Crystal; Method; Remark; Log10 of the rate constant in cm³ molecule⁻¹ s⁻¹ (100 °C, high-pressure limit); Log10 of the rate constant in cm³ molecule⁻¹ s⁻¹ (200 °C, high-pressure limit); Log10 of the rate constant in cm³ molecule⁻¹ s⁻¹ (300 °C, high-pressure limit); Log10 of the rate constant in cm³ molecule⁻¹ s⁻¹ (400 °C, high-pressure limit)
gas-phase reaction TiF₄ + HBr → TiBrF₃ + HF; transition-state theory with Eckart tunneling on PBE0-D3(BJ)//ωB97X-D3(BJ); the same calculation in ωB97M-V missed its lab check on rates; -19.3; -17.9; -16.9; -16.2
the gas-phase protolysis Ir(CH2CHCHCH2)Cp + HI → Ir(CH2CHCHCH2)I + CpH; transition-state theory with Eckart tunneling on PBE0-D3(BJ)//ωB97X-D3(BJ); the same calculation in ωB97M-V missed its lab check on rates; -26.0; -23.3; -21.6; -20.3
the gas-phase protolysis Al(CH3O)2(CH3) + CH3OH → Al(CH3O)3 + CH4; transition-state theory with Eckart tunneling on PW6B95-D3(BJ)//ωB97X-D3(BJ); "the same calculation in ωB97M-V missed its lab check on rates; overstated, as the saddle lies below the reactants"; -13.6; -13.8; -13.9; -13.9
gas-phase ligand-exchange reaction Pt(CH₂CHCH₂)₂ + Si₂H₆ → PtH(CH₂CHCH₂) + CH₂CHCH₂SiH₂SiH₃; transition-state theory with Eckart tunneling on PW6B95-D3(BJ)//ωB97X-D3(BJ); "not checked against measurements; a lower saddle may exist"; -22.2; -20.3; -19.2; -18.5